Calculated properties

With r2SCAN+rVV10, we obtain for the reaction Si-H* + GaMe3 → Si-GaMe2* + CH4 (ligand exchange on a hydrogen-ended surface) on H-terminated Si(111) (one H per surface Si atom) (1.15 nm² cell) a final length of the Ga-Si bond formed in the reaction of 2.41 Å.